Simulation summary

Crystal	Space group	System	Theory	Calculated direct band gap [eV]
NbTl2O3F	#107	-0.5% uniaxial strain along [100]	M06-2X	6.407